Simulation summary

[harmonic transition-state theory on rev-vdW-DF2] elementary step cyclo[CCHCH(O)CHCH]* → cyclo[CCCHCH(O)CH]* + H* on the Rh(100) surface (remark: this method missed its lab check on barriers): log10 of the rate constant of the forward reaction in s⁻¹ at 200 °C = 8.1, log10 of the rate constant of the forward reaction in s⁻¹ at 300 °C = 9.1, log10 of the rate constant of the forward reaction in s⁻¹ at 400 °C = 9.7, log10 of the site-normalized backward rate constant in s⁻¹ at unit coverages, 300 °C = 8.9
[harmonic transition-state theory on r²SCAN+rVV10//rev-vdW-DF2] hydrogen-assisted abstraction Mo(CH2CHCH2)4* + H* → Mo(CH2CHCH2)3* + CH3CHCH2* on Mo(110) precovered with 11.4 H per nm², simulation cell of 1.75 nm² in the surface plane (remark: the same calculation in rev-vdW-DF2 missed its lab check on clean surfaces' barriers; the barrier may be too high, as the path starts above the reactants' lowest state; an earlier saddle may be higher; may be too fast, as any rise to the separated fragments isn't counted): log10 of the forward rate coefficient in s⁻¹ per surface site at 200 °C, for unit coverages of the reactants = -14.2, log10 of the forward rate coefficient in s⁻¹ per surface site at 300 °C, for unit coverages of the reactants = -9.3, log10 of the forward rate coefficient in s⁻¹ per surface site at 400 °C, for unit coverages of the reactants = -5.8
[harmonic transition-state theory on rev-vdW-DF2] elementary step CH3CH(CH3)OH* ⟶ CH3CH(CH2)OH* + H* on a Ru(0001) surface precovered with hexafluoroacetylacetonate at 1.3 nm⁻², 1.59 nm² cell, hfac: hexafluoroacetylacetonate (remark: this method missed its lab check on clean surfaces' barriers; may be too fast, as any rise to the separated fragments isn't counted): log10 of the rate constant of the forward reaction in s⁻¹ at 200 °C = 7.1, log10 of the rate constant of the forward reaction in s⁻¹ at 300 °C = 8.0, log10 of the rate constant of the forward reaction in s⁻¹ at 400 °C = 8.6
[harmonic transition-state theory on rev-vdW-DF2] breakup of surface-bound IrH(PF3)4 into adsorbed IrH(PF3)3 and PF3 fragments on the (111) face of iridium already carrying 5.6 CO per square nanometer, simulation cell of 1.61 nm² in the surface plane (remark: this method missed its lab check on clean surfaces' barriers; an adsorbed state may be short-lived; no saddle was found on the path): log10 of the rate constant of the forward reaction in s⁻¹ at 200 °C = 4.0, log10 of the rate constant of the forward reaction in s⁻¹ at 300 °C = 5.6, log10 of the rate constant of the forward reaction in s⁻¹ at 400 °C = 6.7
[harmonic transition-state theory on RPBE//rev-vdW-DF2] reaction Hf(CH3NCH2)(N(CH3)2)2(Cp)* → Hf(N(CH3)2)2(Cp)* + CH3NCH2* on Hf/N-terminated HfN(100) (remark: only an estimate, as no saddle converged): log10 of the rate constant of the forward reaction in s⁻¹ at 200 °C = -0.8, log10 of the rate constant of the forward reaction in s⁻¹ at 300 °C = 1.4, log10 of the rate constant of the forward reaction in s⁻¹ at 400 °C = 2.9, log10 of the site-normalized backward rate constant in s⁻¹ at unit coverages, 300 °C = -1.6
[harmonic transition-state theory on optB88-vdW//rev-vdW-DF2] Langmuir–Hinshelwood step AlCl(a) + H(a) → Al(a) + HCl(a) on the Al-terminated (10-11) face of Ni2Al3 (remark: the same calculation in rev-vdW-DF2 missed its lab check on barriers; probably too high; only an estimate, as no saddle converged): log10 of the forward rate coefficient in s⁻¹ per surface site at 200 °C, for unit coverages of the reactants = -11.4, log10 of the forward rate coefficient in s⁻¹ per surface site at 300 °C, for unit coverages of the reactants = -6.8, log10 of the forward rate coefficient in s⁻¹ per surface site at 400 °C, for unit coverages of the reactants = -3.6, log10 of the site-normalized backward rate constant in s⁻¹ at unit coverages, 300 °C = 9.9